Calculated properties

r2SCAN meta-GGA predicts that VCo (space group Pm-3m) (on the lattice of VRu) has an electronic DOS in a window of about ±0.2 eV centered on the Fermi energy of 0.501 states/eV per atom, an avg. Fermi velocity vF of 2.711 10⁵ m/s, a spin polarization near EF of 73.08 % and a largest on-site spin moment of 1.677 μ_B.
GW (G0W0 from r2SCAN) gives lithium hafnate (Li2HfO3) (space group C2/m) a theoretical band gap Eg of 6.93 eV.
PET-OMAD-S (machine-learned potential) predicts that Sc5In3N8 (space group Immm) has a bulk modulus B of 188 GPa.
HSE06 hybrid DFT predicts that MgBeSnPbP2As2 (space group P1) (remark: doubtful) has a conduction-band effective mass of 0.18 m0.
GGA-PBEsol predicts that Pb2GeSiSe8 (space group C2/m) (remark: without LO-TO splitting) has a top zone-centre optical mode of 348 cm⁻¹.
mBJ predicts that LaMnSbO6 (space group P312) (-1% biaxial strain in the (10-10) plane) has a largest on-site spin moment of 2.563 μ_B.
HSE06 hybrid DFT gives Sc2InGaN4 (space group R3m) (+2.4% uniaxial strain along [0001], other dimensions held) a theoretical minimum direct band gap of 2.508 eV.
HSE06 hybrid DFT gives LiCdPSe4 (space group I-4) a theoretical band gap Eg of 2.82 eV.
DFT-LDA gives Ni5Si (space group Cmmm) an electronic DOS in a window of about ±0.2 eV centered on the Fermi energy of 1.206 states/eV per atom and a largest on-site spin moment of 0.001 μ_B.
r2SCAN-L gives CdAlSbSe (space group R3m) a mean atomic volume of 29.1 Å3/atom.
HSE06 hybrid DFT predicts that WRe3S6Te2 (space group P3m1) has a theoretical band gap Eg of 0.00 eV.
GGA-PBEsol gives Ba3Ga3Ge2SbO14 (space group P321) a formation energy of -2.22 eV per atom.
In experiments on unstrained AlAs (F-43m), the hole mobility is 100 cm²/(V s) (300 K). In experiments on unstrained AlAs (cubic, F-43m), the electron mobility is 180 cm²/(V s) (300 K). PBEsol on HSE06 bands+SOC gives wurtzite aluminum arsenide (-1.2% uniaxial strain along [0001]) a directionally averaged electron mobility at 300 K of 270.4 cm²/Vs, a μe along the stress axis at 300 K of 109.9 cm²/Vs, a mean transverse electron mobility (⊥ to the loading axis, 300 K) of 350.7 cm²/Vs and a directionally averaged hole mobility at 300 K of 172.9 cm²/Vs.
r2SCAN meta-GGA gives ScTa3Zr2 (space group P-62m) a frequency of the lowest Γ-point optical mode (negative values denote imaginary frequencies) of -26.91 cm⁻¹.
MS-PBEl predicts that Mg2Y2Cu2As3P (space group Cm) has a theoretical minimum direct band gap of 0.413 eV.
HSE06 hybrid DFT predicts that Ta5In3 (space group Cmmm) has a formation energy of 0.05 eV per atom.
PET-OMat-S (machine-learned potential) gives Pb4CdSe2Te3 (space group R3m) a C44 of 15.28 GPa, a Hill-averaged Poisson ratio of 0.356, a longitudinal wave speed cL in a polycrystal of 2.799 km/s, a polycrystalline shear wave velocity of 1.322 km/s and an elastic Debye temperature θD of 139.7 K.
r2SCAN+D3(BJ) predicts that Hf2MoTiN2 (space group Amm2) has an electronic DOS in a window of about ±0.2 eV centered on the Fermi energy of 0.475 states/eV per atom.
As measured, unstrained BeO (P63mc) has a band gap of 10.5 eV. mTASK predicts that wurtzite beryllium oxide (space group P63mc) (+4.5% shear strain between [1-100] and [11-20]) has a theoretical band gap Eg of 10.17 eV.
r2SCAN meta-GGA predicts that Zr2Ir3Cd2 (space group R-3m) (+2.4% uniaxial strain along [1-100]) has a frequency of the lowest Γ-point optical mode (negative values denote imaginary frequencies) of 68.42 cm⁻¹.
DFT-LDA predicts that ordered Sn0.375Ge0.625 (space group I-42m) has a mean atomic volume of 21.1 Å3/atom.
GGA-PBEsol predicts that LiCa2SbO (space group P4/mmm) has a bulk modulus B of 61 GPa.
GGA-PBEsol predicts that Li2SrOsO6 (space group Fm-3m) (remark: without LO-TO splitting) has a top zone-centre optical mode of 872 cm⁻¹.
SevenNet-0 (machine-learned potential) gives AlSn3C3N (space group Pm) a frequency of the lowest Γ-point optical mode (negative values denote imaginary frequencies) of 95.58 cm⁻¹.
r2SCAN+SOC predicts that ScMnCuPt (space group F-43m) has an electronic DOS in a window of about ±0.2 eV centered on the Fermi energy of 0.525 states/eV per atom, a largest on-site spin moment of 4.106 μ_B and a maximum absolute local orbital moment of 0.041 μ_B.
r2SCAN meta-GGA gives Ti5Si (space group Cmmm) a formation energy of -0.29 eV per atom.
GGA-PBEsol predicts that Cs2SnP2 (space group Ibam) has a static dielectric constant ε0 of 12.1.
r2SCAN meta-GGA gives MgCd2Zn3S6 (space group Cm) a conduction-band effective mass of 0.20 m0.
PET-MAD-S 1.6 (machine-learned potential) gives GaAlBN3 (space group Imm2) a frequency of the lowest Γ-point optical mode (negative values denote imaginary frequencies) of 215.6 cm⁻¹, a mean phonon thermal conductivity κph at a temperature of 300 K of 44.94 W/m-K and an average κL at 300 K (isotopically pure) of 46.56 W/m-K.
HSEsol predicts that Mo2Pt3Ni (space group P-6m2) has a theoretical band gap Eg of 0.00 eV.
GGA-PBEsol predicts that CsNaHgSe2 (space group I-4m2) has a hole effective mass (harmonic mean over directions) of 0.240 m0, a VRH shear modulus G of 12.11 GPa, an E_VRH of 30.61 GPa, a C11 of 47.80 GPa and a C12 of 11.77 GPa.
r2SCAN meta-GGA predicts that BaAlIn3 (space group I4mm) (on the lattice of BaMgIn3) has a ρph(300 K) in the ab plane of 17.49 μΩ-cm, a c-axis ρe-ph at 300 K of 73.83 μΩ-cm, a λ of 0.304 and an electronic mean free path at T = 300 K of 12.63 nm.